| formula | space group | theory | calculated min. direct gap [eV] |
|---|---|---|---|
| monoclinic GaCuBr4 | C2/m | LDA (VWN) | 0.394 |
| trigonal AlIn3As4 | P3m1 | HSEsol | 0.809 |
| rhombohedral ZnMgTe2 | R3m | DFT (PBEsol) | 1.315 |
| tetragonal ZrHfBa2O6 | P4/mmm | HSE06@PBE | 5.271 |